At the optB86b-vdW level, a 4-layer stack of MoSi2N4 in AbBcBbA BcCaCcB CaAbAaC BcCaCcB stacking (sites lettered from the bottom, anions in capitals) (remark: not checked against measurements) shows a spacing between the facing atomic planes of layers 1 and 2 (from the bottom) of 2.986 Å, a spacing between the facing atomic planes of layers 2 and 3 (from the bottom) of 2.984 Å and a spacing between the facing atomic planes of layers 3 and 4 (from the bottom) of 2.985 Å.
According to r2SCAN+rVV10, 4L GaSe (AbbA/CaaC/AccA/CaaC) (sites lettered from the bottom, anions in capitals) has a spacing between the facing atomic planes of layers 1 and 2 (from the bottom) of 3.302 Å, a spacing between the facing atomic planes of layers 2 and 3 (from the bottom) of 3.322 Å and a spacing between the facing atomic planes of layers 3 and 4 (from the bottom) of 3.322 Å.
At the rev-vdW-DF2 level, 6L MoS<sub>2</sub> with AbA-BcB-CaC-AbA-BcB-AbA stacking (sites lettered from the bottom, anions in capitals) (remark: not checked against measurements) shows a spacing between the facing atomic planes of layers 1 and 2 (from the bottom) of 3.016 Å, a spacing between the facing atomic planes of layers 2 and 3 (from the bottom) of 3.015 Å, a spacing between the facing atomic planes of layers 3 and 4 (from the bottom) of 3.015 Å, a spacing between the facing atomic planes of layers 4 and 5 (from the bottom) of 3.015 Å and a spacing between the facing atomic planes of layers 5 and 6 (from the bottom) of 3.016 Å.